Calculated properties

r²SCAN+rVV10 run on GeBiSb3Te7 (P3m1) finished: lattice constant a = 4.296 angstrom, lattice constant c = 24.19 angstrom
PBE0@PBE run on CsCNS (100) surface (Pnma), d_slab = 11.9 Å finished: ionisation energy = 6.6 eV